DFT results

Formula, Case, Theory, Remark, Result
Au2 cluster on Rh(111), "lowest total energy among the structures sampled, no cluster-surface reaction", PBEsol, the same calculation in r2SCAN+rVV10 missed its lab check, "per-atom dissociation energy of the supported cluster into isolated adatoms 0.10 eV; energy required to detach a single atom from the cluster onto the bare surface as an isolated adatom 0.21 eV; ΔE per atom relative to bulk metal 0.25 eV; average binding energy per atom of the supported cluster, free-atom reference (positive = bound) 3.48 eV"
wurtzite AlN containing 4.17 at.% yttrium relative to total cations, "zero stress, one Al46Y2N48 special quasirandom structure (SQS)", PBEsol, -, "open-circuit LA velocity along c, v_L^D 10.28 km/s"
4H-SiC (P63mc) with N on 1.56% of the Si sites (7.6×10²⁰ cm⁻³), "periodic array of neutral dopants, site beside 4 C (quasi-cubic), at the undoped r2SCAN lattice, site symmetry m, no spin-orbit coupling", HSE06 on r2SCAN geometries, "not checked against measurements; another form is close in energy, and other methods may prefer it; the valence band edge is ill-defined", calculated mean energy of the majority-spin N p level in the gap (above the valence band edge) 0.88 eV; calculated bottom of the majority-spin N p level in the gap (above the valence band edge) 0.76 eV; calculated top of the majority-spin N p level in the gap (above the valence band edge) 0.98 eV; majority-spin N p gap-state occupancy 100 %; share on N of the majority-spin N p level in the gap 34 %
OH-terminated amorphous SiO2 (4.1 OH nm⁻²), "(benzene)(1,3-cyclohexadiene)ruthenium adsorbed on a full inhibitor layer of (dimethylamino)trimethylsilane (bound by SiMe3(NMe2) + H* → SiC3H9* + C2H7N; 2.8 per nm²), less one molecule per cell,, 1.45 nm² periodic slab model", r2SCAN+rVV10, not checked against measurements; one patch of a glass that a learned potential made; the slab has a lower form, "adsorption energy for molecular (undissociated) adsorption, negative if favourable -0.71 eV"
single Cu atom on freestanding 1H-NbS2 monolayer with one S vacancy in the top S layer, "initial adsorption site, atom arriving from below", rev-vdW-DF2, the same calculation in r2SCAN+rVV10 missed its lab check, height relative to the layer mid-plane (negative below) -2.06 Å
amorphous InGaZnO4, "O atom (bonded to 1 In, 2 Ga and 1 Zn; 3.89 Å from the defect) at interstitial H (charge -1; as a hydroxyl; nearest metals Zn at 2.4 Å, Zn at 2.4 Å, Zn at 2.5 Å, In at 2.7 Å and Ga at 2.8 Å)", HSE06 on r2SCAN geometries, "such values missed their lab check; a learned potential made the glass; metals trap two of the electrons, and in HSE06 such forms are almost never as stable as charge +1; includes a lasting rearrangement of the glass", nuclear quadrupole coupling constant C_Q of ¹⁷O 3.46 MHz
reactant complex of the gas-phase abstraction Cu(iPr-amd) + H → Cu(CH3CH(CH2)NC(CH3)NCH(CH3)CH3) + H2, "doublet; iPr-amd: N,N'-diisopropylacetamidinate", ωB97X-D3(BJ), -, "entropy difference ΔS vs. free reactants (298 K, 1 bar) -103.1 J/(mol K); length of the additional Cu-H bond between the two reactants 1.51 Å; bond order (Mayer) of the additional Cu···H bonding interaction between the reactants 0.90; q_Hirshfeld (first reactant fragment) 0.23 e; net spin population (α − β) on the first reactant moiety 0.90"
bare Ru(0001) substrate, "ordered monolayer of the carboxylic acid C12H24O2 (R-COOH → RCOO* + ½ H2, R = undecyl), molecular coverage 5.29 nm⁻², 1 per periodic cell", rev-vdW-DF2, this kind of calculation missed its lab check; such changes were mostly too negative, work-function modification Δϕ due to the coating -1.82 eV